Simulation summary

With PET-OMat-S (machine-learned potential), we obtain for Hf2SnGeO8 (Cmm2) a bulk modulus of 197 GPa.